Crystal	System	Method	Remark	Result
a stack of α-In2Se3 (fourfold side down), α-In2Se3 (fourfold side down) and α-In2Se3 (fourfold side up) (bottom to top) in AbBcA CbBaC AcBbA stacking	sites lettered from the bottom, anions in capitals	HSE06-D3(BJ) on r2SCAN+rVV10 geometries	not checked against measurements	out-of-plane potential difference (top minus bottom, in vacuum) -1378.2 mV; P_2D (out of plane, positive upward) -12.203 pC/m
5-layer stack of WSe2 in AbA BcB AbA BcB CaC stacking	stacking sequence read from the bottom up, capital letters denote anions	HSE06-D3(BJ) on r2SCAN+rVV10 geometries	not checked against measurements	out-of-plane potential difference (top minus bottom, in vacuum) -90.7 mV; P_2D (out of plane, positive upward) -0.803 pC/m
WSSe/MoSe2 bilayer (AbA BaB stacking, top layer ordered S-W-Se from the interface outward)	atomic planes listed from the bottom, A/B/C for anions, layers strained to share one in-plane unit cell	HSE06-D3(BJ) on r2SCAN+rVV10 geometries	not checked against measurements	out-of-plane potential difference (top minus bottom, in vacuum) 715.8 mV
antiparallel bilayer of CdI2-type CaCl2 on InSe midway between AbbA BaC and AbbA CbA stacking	atomic planes listed from the bottom, A/B/C for anions, layers strained to share one in-plane unit cell	HSE06-D3(BJ) on r2SCAN+rVV10 geometries	not checked against measurements	out-of-plane potential difference (top minus bottom, in vacuum) 67.2 mV
parallel bilayer of HfS2 on H-MoTe2 in AbA AbC stacking	atomic planes listed from the bottom, A/B/C for anions, layers strained to share one in-plane unit cell	rev-vdW-DF2	not checked against measurements; rough, as the gap is nearly or fully closed	out-of-plane potential difference (top minus bottom, in vacuum) -342.4 mV
bilayer PtS2 (antiparallel, AbC AcB stacking)	strain: +2% biaxial, stacking order: bottom → top, anions: uppercase	HSE06-D3(BJ) on r2SCAN+rVV10 geometries	not checked against measurements	out-of-plane potential difference (top minus bottom, in vacuum) 97.4 mV
R-type WS2/MoS2 heterobilayer (WS2 on top) with AbA CaC stacking	atomic planes listed from the bottom, A/B/C for anions, layers strained to share one in-plane unit cell	optB86b-vdW	not checked against measurements	out-of-plane potential difference (top minus bottom, in vacuum) 93.0 mV; interlayer C-mode frequency (rigid-layer approximation) 19.8 1/cm; rigid-layer compressional mode frequency 32.9 1/cm
parallel-stacked bilayer WSi2N4 (AbBcBbA BcCaCcB)	stacking sequence read from the bottom up, capital letters denote anions	r2SCAN+rVV10	not checked against measurements	out-of-plane potential difference (top minus bottom, in vacuum) 133.6 mV; avg. ESP at upper-layer atoms minus avg. ESP at lower-layer atoms 130.3 mV; electron transfer from the bottom layer to the top layer -2.70 ×10¹² cm⁻²